DFT results

We ran r²SCAN+rVV10 on cubic As1 Cs1 K2 [Fm$\bar{3}$m] and found that its theoretical energy band gap is 1.61 eV.
We ran DFT (r2SCAN) on orthorhombic Fe1 Ge2 Mn1 [Cmmm] and found that its formation energy per atom is -0.07 eV/atom.
We ran DFT (r2SCAN) on triclinic Cl4 Cu2 F1 K1 [P$\bar{1}$] and found that its cell volume per atom is 22.4 Å3/atom.
We ran an optimally tuned hybrid (PBE-based) on LiLa2TaO6 [P21/c] and found that its tuned short-range exact-exchange mixing parameter is 23.6 % and its spread of the WF selected for tuning is 1.43 Å².
We ran r²SCAN+rVV10 on orthorhombic Pd1 S2 Ti1 [Pnma] and found that its magnetic moment is 0.00 μ_B/atom.
We ran G0W0@HSE06 with spin-orbit coupling on orthorhombic cadmium polonide [Pnnm] (start: HSE06) and found that its G0W0 class margin is 0.08 eV and its signed inversion gap at the G0W0 level (negative when bands are inverted) is -0.08 eV.
When Ni3In2Bi5 [I4/mmm] is calculated with r²SCAN+rVV10, the cell volume per atom is 22.8 Å3/atom.
We ran diffusion Monte Carlo on cohesion (with LDA's fixed nodes, against r²SCAN+rVV10) on orthorhombic sulfurous anhydride [Aea2] and found that its cohesive energy correction ΔE$_{coh}$ from diffusion quantum Monte Carlo is -0.22 eV/atom.
In the lab, Ga2Te3 (F-43m) shows a formation enthalpy of -199 kJ/mol, or -0.4125 eV/atom (298 K, calorimetry). We ran DFT (r2SCAN) on Ga2Te3 [P21/c] and found that its formation energy per atom is -0.40 eV/atom.
We ran DFT (r2SCAN) on monoclinic As1 Cd3 Cr8 In1 S12 Se3 [Pm] and found that its maximum local moment m$_{max}$ is 2.86 μB and its energy gain of the FM state over the most stable alternative spin configuration is 8 meV per magnetic atom.
We ran r²SCAN+rVV10 on orthorhombic Fr5 In1 Te4 [I222] and found that its cell volume per atom is 56.8 Å3/atom.
We ran r²SCAN+rVV10 on monoclinic N2 O6 Sn1 [P2$_{1}$] and found that its theoretical energy band gap is 1.78 eV.